DFT results

hybrid DFT (HSE06) predicts that SrSiO$_{3}$ (strontium metasilicate) in Pm-3m ((001) plane strained biaxially by -1%) has a theoretical band gap of 4.89 eV.